Computed values

[r2SCAN] KSb(AsO4)2 (space group No. 148): formation energy = -1.5 eV per atom
[r2SCAN+U] NaFe2O3 (space group No. 12): largest atomic moment = 3.66 μB, magnetisation = 0.00 T, size of the spin polarisation at Fermi level = 0.0 %
[r2SCAN] CaAu2Sn2 (space group No. 129): theoretical band gap = 0.0 eV
[r2SCAN] Fe6NiRh (space group No. 123): net magnetic moment = 2.4 μB per atom